Simulation summary

- Li2ZnGeSe4 (Pc): G₀W₀@r2SCAN calculated direct–fundamental quasiparticle gap difference (G₀W₀, electron–hole interaction neglected) 0.05 eV
- tetragonal LiPN₂ (I4̄2d): HSE06+D3 net magnetic moment μ 0.00 μB per atom
- orthorhombic La₃CSb (Cmcm): r2SCAN meta-GGA ΔEf -0.72 eV/atom
- orthorhombic CoPtAl intermetallic (Cmcm): r2SCAN meta-GGA ΔEf -0.60 eV/atom
- tetragonal Na₂Au intermetallic (I4/mcm): r2SCAN meta-GGA bulk modulus B 27 GPa
- CaMn2Bi2 (P-3m1): Boltzmann equation in r2SCAN (remark: without scattering by spins) ratio of maximum to minimum directional lattice thermal conductivity at 300 K from the Boltzmann transport equation with the r2SCAN functional 1.08, r2SCAN BTE phonon thermal conductivity κph in the direction of poorest heat conduction at 300 K 3.85 W m⁻¹ K⁻¹, κl,avg at T = 300 K (r²SCAN) 4.06 W m⁻¹ K⁻¹
- tetragonal cadmium beryllium selenide (CdBeSe₂) (I4̄2d): HSE06 hybrid DFT volume 22.2 Å^3/atom
- La3AsO (Pm-3m): r2SCAN+rVV10 net magnetic moment μ 0.00 μB per atom
- orthorhombic calcium copper oxide (Ca₃Cu₂O₅) (Immm): r2SCAN+U MFP above which phonons contribute half of κL at 300 K from the Boltzmann transport equation with r²SCAN+U 10.5 nm, four-phonon scattering fraction for heat-carrying modes at 300 K from the Boltzmann transport equation with r2SCAN+U 11.4 %
- monoclinic Bi₃SbS₆ (P2₁/m): r2SCAN+rVV10 mass density 6.02 g/cm3, energy above the lowest-energy combination of other phases 32 meV per atom, energy of cohesion 3.28 eV/atom
- hexagonal Y₃Pd₂Au₃ intermetallic (P6̄2m): r2SCAN+rVV10 bulk modulus B 104 GPa
- tetragonal barium zinc antimonide (BaZnSb₂) (I4/mmm): r2SCAN meta-GGA net magnetic moment μ 0.00 μB per atom